{"formula": "BaLi2SiTe3Se", "sg": "Cm", "xc": "rev-vdW-DF2", "volume [Å³/atom]": 30}
{"formula": "In2GaNSb2", "sg": "P3m1", "xc": "PET-OMat-S (machine-learned potential)", "remark": "without LO-TO splitting", "top optical phonon [cm-1]": 470}
{"formula": "ScAg4Al", "sg": "F-43m", "xc": "HSE06", "shear modulus (Hill average) [GPa]": 40.24, "Young's modulus (Hill average) [GPa]": 105.5, "elastic constant C11 [GPa]": 133.6, "elastic constant C12 [GPa]": 72.38, "elastic constant C44 [GPa]": 48.32, "Poisson's ratio (Hill average)": 0.310}
{"formula": "MgPt2In", "sg": "Fm-3m", "xc": "SevenNet-0 (machine-learned potential)", "remark": "without LO-TO splitting", "top optical phonon [cm-1]": 214}